First-principles data

Q: What does PBE0-D3(BJ)//ωB97X-D3(BJ) give for the prereaction complex for the ligand exchange MoCl₄(g) + Zn(C₂H₅)₂(g) → Mo(C₂H₅)Cl₃(g) + Zn(C₂H₅)Cl(g) (triplet) (remark: not checked against measurements)?
A: The ΔH(298 K) relative to separated reactants is -35.7 kJ/mol.

Task: estimate the ωB97M-V//ωB97X-D3(BJ) result for an oxidative-addition intermediate in the homogeneous gas reaction between RhH(CO)₃ and H₂ that produces RhH₃(CO)₃ (singlet, with both the old and the new bonds) (remark: not checked against measurements).
Answer: ΔH(298 K) relative to separated reactants -3.1 kJ/mol

Q: What does PW6B95-D3(BJ)//ωB97X-D3(BJ) give for the entrance-channel complex of the gas-phase RhCl(PF₃) + CH₄ → RhH(CH₃)Cl(PF₃) oxidative addition (triplet) (remark: not checked against measurements; a structure keeps a stray imaginary mode)?
A: The ΔH(298 K) relative to separated reactants is -10.8 kJ/mol.

Q: What does PW6B95-D3(BJ)//ωB97X-D3(BJ) give for the reactant-side complex (gas-phase ligand exchange, Al(CH₃)₂Cl + SiH₃N(CH₃)₂ → Al(N(CH₃)₂)(CH₃)₂ + SiH₃Cl) (singlet) (remark: not checked against measurements)?
A: The ΔH(298 K) relative to separated reactants is -109.0 kJ/mol.

Q: What does PBE0-D3(BJ)//ωB97X-D3(BJ) give for the exit-channel complex of the gas-phase MoO₂Cl₂ + CH₃ → MoO₂Cl + CH₃Cl abstraction (doublet) (remark: not checked against measurements)?
A: The ΔH(298 K) relative to separated reactants is -2.0 kJ/mol.

Task: estimate the ωB97M-V//ωB97X-D3(BJ) result for an intermediate of the gas-phase ligand exchange MoO2Br2 + Al(N(CH3)2)3 → MoO2(N(CH3)2)Br + Al(N(CH3)2)2Br (singlet, with both the old and the new bonds) (remark: not checked against measurements).
Answer: ΔH(298 K) relative to separated reactants -130.0 kJ/mol

Task: estimate the r2SCAN-D4//ωB97X-D3(BJ) result for an intermediate of the gas-phase ligand exchange Rh(C2H4)2Cp + Al(CH3)3 → Rh(C2H4)2(CH3) + Al(CH3)2Cp (singlet, with both the old and the new bonds) (remark: not checked against measurements).
Answer: ΔH(298 K) relative to separated reactants 23.7 kJ/mol

Q: What does r2SCAN-D4//ωB97X-D3(BJ) give for the prereaction complex for the insertion AlCl₃(g) + SiCl₂(g) → Al(SiCl₃)Cl₂(g) (singlet) (remark: not checked against measurements)?
A: The ΔH(298 K) relative to separated reactants is -89.7 kJ/mol.